* 2H-WS₂ in P6₃/mmc, no. 194, C(S)-C(S) complex, 2H polytype, at the measured lattice, charge -1, D3h symmetry, local vibrational mode: the 2nd highest of 5, shared by the defect's C and C, 2-fold degenerate: r²SCAN harmonic isotopic shift Δν of the doubly labelled ¹³C₂ defect relative to the ¹²C₂ defect -26.9 cm-1
* GaAs, B(Ga)-As(Ga) complex, charge 0, Cs symmetry, local vibrational mode: the 3rd highest of 3: r²SCAN isotopic shift Δν in the harmonic approximation (¹⁰B relative to ¹¹B at the B atom of the defect) 21.7 cm-1